Computed values

ZrSiO4 [I41/amd], Sr on Si's site by r²SCAN (remark: this charge state isn't settled) → distance from the Sr atom to its nearest neighbour, O (charge +4) 2.36 Å, displacement of the Sr atom from the lattice site (charge +4) 1.06 Å, distance from the Sr atom to its nearest neighbour, O (charge +3) 2.32 Å, displacement of the Sr atom from the lattice site (charge +3) 0.96 Å, distance from the Sr atom to its nearest neighbour, O (charge +2) 2.26 Å, displacement of the Sr atom from the lattice site (charge +2) 1.00 Å
ceria (CeO2) [Fm-3m], Sr incorporated on the Ce sublattice (SrCe) by r²SCAN → distance from the Sr atom to its nearest neighbour, O (charge +2) 2.41 Å, displacement of the Sr atom from the lattice site (charge +2) 0.01 Å, distance from the Sr atom to its nearest neighbour, O (charge 0) 2.44 Å, displacement of the Sr atom from the lattice site (charge 0) 0.07 Å
ferroelectric LiTaO3 [R3c], Sr on Ta's site by DD-RSH-CAM → distance from the Sr atom to its nearest neighbour, O (charge +3) 2.30 Å, displacement of the Sr atom from the lattice site (charge +3) 0.43 Å, distance from the Sr atom to its nearest neighbour, O (charge +1) 2.28 Å, displacement of the Sr atom from the lattice site (charge +1) 0.28 Å, distance from the Sr atom to its nearest neighbour, O (charge -3) 2.27 Å, displacement of the Sr atom from the lattice site (charge -3) 0.11 Å